Simulation summary

Compound  Space group  Case  Functional  BSE depth of the lowest-energy S K-edge XAS peak below the CBM [eV]  X-ray linear dichroism (XLD) at the sulfur K edge [Mb]
Cu2HgSnSeS3  Cm  element: S  BSE on r2SCAN  -0.8  0.40